DFT results

- C(CHC)CHCHCHCH ring adsorbed on Ir(111): rev-vdW-DF2 d<sub>min</sub>(C–Ir), adsorbate C to surface Ir 1.99 Å, largest C-C bond length inside the adsorbate 1.50 Å